{"compound": "SnSi5", "space_group": "C2/m", "method": "revTPSS", "calculated band gap Eg [eV]": 0.28}
{"compound": "HgSn2ZnSe4", "space_group": "C2/m", "method": "SOGGA", "average volume per atom [Å³/atom]": 22.9}
{"compound": "CsNaY2Se4", "space_group": "P-6m2", "method": "PET-OMAD-S (machine-learned potential)", "VRH shear modulus G [GPa]": 20.01, "E_VRH [GPa]": 51.12, "elastic tensor component C11 [GPa]": 70.44, "elastic tensor component C12 [GPa]": 22.45, "elastic tensor component C13 [GPa]": 22.65, "elastic tensor component C33 [GPa]": 68.09}
{"compound": "Mn2FeCoHfZrSi4", "space_group": "P2", "method": "PET-OMat-S (machine-learned potential)", "polycrystalline transverse sound velocity [km/s]": 3.269, "ΘD (elastic) [K]": 450.7}
{"compound": "ThOHI", "space_group": "R-3m", "method": "rVV10", "lowest zone-centre optic mode frequency (negative when imaginary) [cm-1]": 47.83}
{"compound": "Ba4BiTaO8", "space_group": "Cmmm", "method": "BEEF-vdW", "average volume per atom [Å³/atom]": 18.3}
{"compound": "Pt3Ag5", "space_group": "R-3m", "method": "HSE06", "remark": "doubtful", "DOS near EF (about ±0.2 eV) [states/eV per atom]": 0.279}
{"compound": "Zr4PtAg", "space_group": "P4/mmm", "method": "r2SCAN", "average volume per atom [Å³/atom]": 20.7}